First-principles data

According to WC, the (11-20) surface plane of YLuO3 (R3c) (thickness t = 8.5 Å) has a calculated E_gap of 3.36 eV.

At the MACE-MPA-0 (machine-learned potential) level, Sn substituting for Si in Ti2CSi (P63/mmc) (1 in 8) shows a substitution energy of 0.56 eV.

According to DFT-HSE06, the (110) surface of Pt5Au (P4/mmm) (3.9 Å film) has an E_vac − EF of 5.75 eV.

According to DFT-r2SCAN, Mn-site Ni (site 2 of 2) in Mn6GaGe (P-6m2) (site fraction 1/18) (remark: doubtful: the cells may be in different spin or electronic states, so their differences needn't come from the stated change) has a density of electronic states g(E) within roughly 0.4 eV on either side of the Fermi level of 0.540 states/eV per atom, a near-EF spin polarization of 23.60 %, a total spin moment per cell of 42.42 μB and a highest spin magnetic moment among all atomic sites of 3.556 μB.

According to optB88-vdW, Al-site W in CsCl-type RuAl (site fraction 1/16) has a density of electronic states g(E) within roughly 0.4 eV on either side of the Fermi level of 0.692 states/eV per atom.

According to DFT-r2SCAN, the (1 1 0) surface plane of MgLaSi2 (I41/amd) (thickness t = 6.0 Å) has an E_vac − EF of 3.47 eV.

According to GAM, Sr5TaSb3O15 (P3m1) (remark: doubtful: it includes the strain energy of another functional's geometry) has a mixing energy relative to Sr5Ta4O15 and Sr5Sb4O15 in the P-3m1 structure of -5.034 meV/atom.

According to DFT (LDA), Ga-site Si in BaMgGa (P4/nmm) (site fraction 1/8) has a density of electronic states g(E) within roughly 0.4 eV on either side of the Fermi level of 0.665 states/eV per atom.

According to DFT-PBEsol, Ni3RuCo4Si3Ge (Pm) has a magnetic moment of 0.04 μB/atom.

According to MACE-MPA-0 (machine-learned potential), Pt2Ni2Cu3Ru (I4mm) has a Voigt–Reuss–Hill shear modulus of 75.48 GPa, a polycrystalline Young's modulus (Hill) of 199.8 GPa, a highest Γ-point phonon frequency of the simulation cell of 229.3 cm-1, a mixing energy relative to PtNiCu2 and PtNiRu2 in the P4mm structure of 99.84 meV/atom, a VRH Poisson's ratio of 0.324 and a longitudinal acoustic velocity (polycrystalline average) of 4.758 km/s.

At the PET-MAD-S 1.6 (machine-learned potential) level, Y3RhGa3Sn2 (P-62m) shows a formation energy per atom of -0.81 eV per atom.

At the optB88-vdW level, KRb3Li4Te4 (I4mm) shows an electron band mass of 0.21 m₀.